We ran r2SCAN on orthorhombic GeSi5 (Pmma, No. 51) (-2.4% uniaxial strain along [010]) and found that its largest Si–ligand distance in the first coordination shell is 2.396 Å and its mean strain normal to the load axis is 0.470 %.

We ran PBEsol on monoclinic Si4C3Ge (Cm, No. 8) (+1% uniaxial strain along [001]) and found that its largest Si–ligand distance in the first coordination shell is 2.028 Å and its mean strain normal to the load axis is -0.277 %.

We ran PBEsol on orthorhombic Ti4Si3Ge (Pmmm, No. 47) (+2% biaxial strain in the (010) plane) and found that its largest Si–ligand distance in the first coordination shell is 2.850 Å and its εzz (z normal to the (010) plane) is -2.675 %.

We ran PBEsol on orthorhombic HfNbTi2Si4 (Pmmm, No. 47) (-1% biaxial strain in the (001) plane) and found that its largest Si–ligand distance in the first coordination shell is 2.973 Å and its εzz (z normal to the (001) plane) is 1.005 %.

We ran PBE on GeSiO4 (Cmmm) (at 6 GPa) and found that its largest Si–ligand distance in the first coordination shell is 1.801 Å and its dilatation ΔV/V is -2.414 %.

We ran PBEsol on orthorhombic Si2N2O (disilicon dinitride oxide) (Cmc21, No. 36) (-1% biaxial strain in the (010) plane) and found that its largest Si–ligand distance in the first coordination shell is 1.730 Å and its εzz (z normal to the (010) plane) is 0.440 %.

When SnGe2Si3N8 (C2/m) (+3.6% uniaxial strain along [100]) is calculated with PBEsol, the largest Si–ligand distance in the first coordination shell is 2.025 Å and the mean strain normal to the load axis is -0.655 %.

We ran PBE on monoclinic HfTiSi2 (P21/m, No. 11) (+2% biaxial strain in the (100) plane) and found that its largest Si–ligand distance in the first coordination shell is 2.862 Å and its εzz (z normal to the (100) plane) is -1.043 %.